With HSE, we obtain for an O vacancy near the interface of SiO2 on 4H-SiC, polar (0001)/(000-1) faces (amorphous SiO2 on 4H-SiC(000-1) (C face), interface no. 2, 2.5 Å from the interface into the SiO2, site with 2 Si nearest neighbours) (remark: one site in one model; one charge is only metastable; this method missed its lab check) a transition level above valence band of 4H-SiC (+1/0) of -0.07 eV, a transition level below conduction band of 4H-SiC (+1/0) of 3.21 eV, a transition level above valence band of amorphous SiO2 (+1/0) of 2.18 eV, a transition level below conduction band of amorphous SiO2 (+1/0) of 5.29 eV, a transition level above valence band of 4H-SiC (0/-1) of 3.68 eV and a transition level below conduction band of 4H-SiC (0/-1) of -0.55 eV.